Computed values

Q: What does r2SCAN meta-GGA give for an O atom (bonded to 1 In, 1 Ga and 1 Zn; 1.81 Å from the defect) at an O vacancy (charge +2; the missing O was bonded to 2 In, 1 Ga and 1 Zn; nearest metals Ga at 2.1 Å, In at 2.4 Å, Zn at 2.6 Å, In at 2.8 Å and Zn at 3.2 Å) in amorphous InGaZnO4 (a-InGaZnO4) (remark: not checked against measurements; a learned potential made the glass; includes a lasting rearrangement of the glass; without the cell's charged background, about 0.2 eV higher per unit of positive charge; with the core hole its sign may differ)?
A: The initial-state O 1s binding-energy shift (relative to its element's mean in the defect-free film) is 0.11 eV and the initial-state O 1s binding-energy shift (relative to the same atom without the defect) is 0.12 eV.